When O atom adsorbed on Ru(10-15) at an O precoverage of 11.8 nm⁻² (surface cell area 1.35 nm²) is calculated with optB88-vdW//rev-vdW-DF2 (remark: the same calculation in rev-vdW-DF2 missed its lab check on clean surfaces; the layer rearranges into a higher form than its reference, and a lower one may exist; the search may have missed a lower arrangement of the layer), the formation energy (reference species: H₂O(g), H₂(g)) is 0.91 eV and the shift in adsorption energy vs. the clean surface (positive if weaker) is 1.74 eV.
When a surface O atom (bonded to 2 H and 2 La; donating an H bond to Cl, donating an H bond to O; 0.2 Å above the adsorbate-free surface's top heavy atom) beside intact adsorbed MoO2Cl2 on hydroxylated hexagonal La2O3(0001), with 10.0 OH per nm² (coverage 0.83 per nm²) is calculated with PBEsol ΔSCF on r2SCAN+rVV10 geometries (remark: its lab check passed, but had no case like this; one of several forms of this termination; the surface is metastable, as it has a lower form; partly dissociated, with a bond stretched by over 18%; the substrate's O line converged slowly; a bond of the surface opens; a little less sure, as it converged slowly), the E_B(O 1s) − E_B(substrate O 1s) is 3.65 eV.
We ran RPBE//r2SCAN+rVV10 on the etch reaction CoCl2(s) + N2H4(g) → CoCl2(N2H4)(g) of periodic bulk crystal of CoCl₂ (R-3m) (remark: only r2SCAN+rVV10 has a lab check's verdict) and found that its overall reaction energy, normalized per atom removed is -0.14 eV.
When Cl at the Se position paired with O at the Se position in 2H-Se₂W (No. 194) (2H, expt. lattice, q = +1, defect point group C_3v) is calculated with RPBE, the average distance between the defect O atom and 3 neighboring W atoms is 2.077 Å and the average distance between the defect Cl atom and 3 neighboring W atoms is 2.499 Å.
We ran PBEsol ΔSCF on r2SCAN+rVV10 geometries on an O atom (in a molecule with no bond to the surface; bonded to C; accepting an H bond from N) of intact adsorbed acetic acid on amorphous Si₃N₄ bearing 4.3 NH₂ groups and 4.3 NH groups per square nanometer (θ = 0.86 nm⁻²) (remark: its lab check passed, but had no case like this; one small patch, and a learned potential made the glass; the surface is metastable, as it has a lower form) and found that its BE(O 1s) relative to E_vac of the surface prior to adsorption (single-line experimental calibration) is 535.97 eV.
When a Ga atom (with a share of the trapped electrons; neighbours O at 1.88, 1.88 and 2.00 Å; nearest metal In at 2.67 Å; 1.7 Å from the defect) at an O vacancy holding one H (charge -1; as H on metal; the missing O was bonded to 3 In and 1 Ga; nearest metals Ga at 1.7 Å, In at 1.9 Å, In at 2.4 Å, In at 2.5 Å and In at 3.6 Å) in amorphous InGaO_x (In/Ga = 3/1) is calculated with LAK ΔSCF on r2SCAN geometries (remark: not checked against measurements; a learned potential made the glass; it may ionize in a larger cell; metals trap two of the electrons, and in HSE06 such forms are almost never as stable as charge +1; without the cell's charged background, about 0.2 eV higher per unit of positive charge), the Ga 2p binding energy relative to the average for gallium in the defect-free film is -0.36 eV.
We ran GGA-PBEsol on isolated Au_ad on Ta(110) (biaxial tension, ε = 3%) (remark: not checked against measurements) and found that its lowest hopping diffusion barrier is 0.414 eV.
When polar orthorhombic (Pca21) Hf0.5Zr0.5O2 with Gd on 12.5% of the cation sites and compensating vacancies on 3.12% of the O sites ((111) film at 0% biaxial strain, one quasi-random Hf14Zr14Gd4O62 cell, uniform polarization reversal through the tetragonal structure) is calculated with r2SCAN+rVV10 (remark: not checked against measurements; the tetragonal structure is distorted; the reversed state isn't stable), the barrier height to the tetragonal (t) phase is 21.3 meV per formula unit.